Simulation summary

rev-vdW-DF2 gives the reaction SiCl2N(CH3)2* → N(CH3)2* + SiCl2* on Si/Ti-terminated C54-TiSi2(131) (axes a < b < c) a N-Si bond length in the transition state (breaking bond) of 3.00 angstrom, a magnitude of the imaginary vibrational wavenumber at the saddle point, slab kept rigid of 55 cm-1, a q_Bader(ads) at the TS of -1.21 e and a ZPVE correction to the forward barrier height of -0.08 eV. rev-vdW-DF2 gives the reaction Si(CH3)2(N(CH3)2)* → N(CH3)2* + Si(CH3)2* on W(110) a N-Si bond length in the transition state (breaking bond) of 2.84 angstrom, a magnitude of the imaginary vibrational wavenumber at the saddle point, slab kept rigid of 83 cm-1, a q_Bader(ads) at the TS of -0.57 e and a ZPVE correction to the forward barrier height of -0.08 eV. rev-vdW-DF2 predicts that the reaction SiH2N(C(CH3)(NCH3))(CH3)* → Me-amd* + SiH2* on Sc/Si-terminated ScSi(010) (axes c < a < b) (Me-amd: N,N'-dimethylacetamidinate) (remark: the program warned about an electronic state) has a N-Si bond length in the transition state (breaking bond) of 2.26 angstrom, a magnitude of the imaginary vibrational wavenumber at the saddle point, slab kept rigid of 180 cm-1, a q_Bader(ads) at the TS of -1.12 e and a ZPVE correction to the forward barrier height of -0.02 eV. rev-vdW-DF2 gives the bond scission of adsorbed SiFN(CH₃)₂ that gives N(CH₃)₂* and SiF* on the Si-terminated (111) surface of NiSi₂ a N-Si bond length in the transition state (breaking bond) of 2.76 angstrom, a magnitude of the imaginary vibrational wavenumber at the saddle point, slab kept rigid of 101 cm-1, a q_Bader(ads) at the TS of -0.62 e and a ZPVE correction to the forward barrier height of -0.06 eV. rev-vdW-DF2 predicts that the bond scission of adsorbed SiClN(CH₃)₂ that gives N(CH₃)₂* and SiCl* on the Si-terminated (101̄2) surface of TaSi₂ has a N-Si bond length in the transition state (breaking bond) of 2.52 angstrom, a magnitude of the imaginary vibrational wavenumber at the saddle point, slab kept rigid of 101 cm-1, a q_Bader(ads) at the TS of -0.84 e and a ZPVE correction to the forward barrier height of -0.04 eV. rev-vdW-DF2 gives the reaction SiHN(CH3)2* → N(CH3)2* + SiH* on Si-terminated NbSi2(10-12) (remark: the barrier may be too low, as DFT didn't follow the whole path) a N-Si bond length in the transition state (breaking bond) of 2.49 angstrom, a magnitude of the imaginary vibrational wavenumber at the saddle point, slab kept rigid of 92 cm-1, a q_Bader(ads) at the TS of -0.75 e and a ZPVE correction to the forward barrier height of -0.04 eV. rev-vdW-DF2 predicts that the bond scission of adsorbed SiI₂N(CH₃)₂ that gives N(CH₃)₂* and SiI₂* on the Si-terminated (110) surface of Mo₃Si has a N-Si bond length in the transition state (breaking bond) of 2.73 angstrom, a magnitude of the imaginary vibrational wavenumber at the saddle point, slab kept rigid of 129 cm-1, a q_Bader(ads) at the TS of -0.82 e and a ZPVE correction to the forward barrier height of -0.02 eV. rev-vdW-DF2 gives the reaction SiH2N(C(CH3)(NCH(CH3)2))(CH(CH3)2)* → iPr-amd* + SiH2* on Ni/Si-terminated NiSi(010) (axes b < a < c) (iPr-amd: N,N'-diisopropylacetamidinate) a N-Si bond length in the transition state (breaking bond) of 2.26 angstrom, a magnitude of the imaginary vibrational wavenumber at the saddle point, slab kept rigid of 108 cm-1, a q_Bader(ads) at the TS of -0.72 e and a ZPVE correction to the forward barrier height of -0.05 eV. rev-vdW-DF2 gives the reaction Si(CH3)2(N(CH3)2)* → N(CH3)2* + Si(CH3)2* on Mo(110) a N-Si bond length in the transition state (breaking bond) of 2.69 angstrom, a magnitude of the imaginary vibrational wavenumber at the saddle point, slab kept rigid of 153 cm-1, a q_Bader(ads) at the TS of -0.59 e and a ZPVE correction to the forward barrier height of -0.08 eV. rev-vdW-DF2 predicts that the reaction SiN(CH3)2* + H* → HN(CH3)2* + Si* on Si-terminated TiSi(210) (axes b < c < a) (remark: the saddle is only one stage's, and another may be higher; DFT didn't follow the whole path) has a N-Si bond length in the transition state (breaking bond) of 1.98 angstrom, a N···H distance in the TS geometry (bond making) of 1.29 angstrom, a magnitude of the imaginary vibrational wavenumber at the saddle point, slab kept rigid of 894 cm-1, a q_Bader(ads) at the TS of -0.20 e and a ZPVE correction to the forward barrier height of -0.02 eV. rev-vdW-DF2 predicts that the reaction SiN(C(CH3)(NCH3))(CH3)* → Me-amd* + Si* on Ru(0001) (Me-amd: N,N'-dimethylacetamidinate) has a N-Si bond length in the transition state (breaking bond) of 2.76 angstrom, a magnitude of the imaginary vibrational wavenumber at the saddle point, slab kept rigid of 89 cm-1, a q_Bader(ads) at the TS of 0.12 e and a ZPVE correction to the forward barrier height of -0.01 eV. rev-vdW-DF2 gives Me-amd* + SiCl₂* formation from SiCl₂N(C(CH₃)(NCH₃))(CH₃)* on (110)-oriented, Ru/Si-terminated RuSi in its CsCl-type phase (Me-amd: N,N'-dimethylacetamidinate) a N-Si bond length in the transition state (breaking bond) of 2.78 angstrom, a magnitude of the imaginary vibrational wavenumber at the saddle point, slab kept rigid of 71 cm-1, a q_Bader(ads) at the TS of -0.41 e and a ZPVE correction to the forward barrier height of -0.02 eV. rev-vdW-DF2 predicts that the fragmentation of surface-bound SiBr₂N(CH₃)₂ into surface-bound N(CH₃)₂ and SiBr₂ on the silicon-terminated (101̄1) face of MoSi₂ in its hexagonal form (remark: the saddle has no imaginary mode on a rigid slab; the barrier may be too low, as DFT didn't follow the whole path) has a N-Si bond length in the transition state (breaking bond) of 2.95 angstrom, a q_Bader(ads) at the TS of -0.82 e and a ZPVE correction to the forward barrier height of -0.05 eV. rev-vdW-DF2 predicts that SiH₂N(C(CH₃)(NCH₃))(CH₃)* → Me-amd* + SiH₂* on Si-terminated IrSi(011) (b < a < c) (Me-amd: N,N'-dimethylacetamidinate) has a N-Si bond length in the transition state (breaking bond) of 2.69 angstrom, a magnitude of the imaginary vibrational wavenumber at the saddle point, slab kept rigid of 64 cm-1, a q_Bader(ads) at the TS of -0.76 e and a ZPVE correction to the forward barrier height of -0.06 eV. rev-vdW-DF2 gives the reaction Si(CH3)2(N(C(CH3)(NCH3))(CH3))* → Me-amd* + Si(CH3)2* on Ni(111) (Me-amd: N,N'-dimethylacetamidinate) a N-Si bond length in the transition state (breaking bond) of 2.58 angstrom, a magnitude of the imaginary vibrational wavenumber at the saddle point, slab kept rigid of 146 cm-1, a q_Bader(ads) at the TS of -0.02 e and a ZPVE correction to the forward barrier height of -0.05 eV. rev-vdW-DF2 predicts that the SiF₂N(CH₃)₂* → N(CH₃)₂* + SiF₂* step on the Si-terminated PtSi(011) surface, indexed with b < a < c has a N-Si bond length in the transition state (breaking bond) of 2.68 angstrom, a magnitude of the imaginary vibrational wavenumber at the saddle point, slab kept rigid of 128 cm-1, a q_Bader(ads) at the TS of -0.20 e and a ZPVE correction to the forward barrier height of -0.06 eV.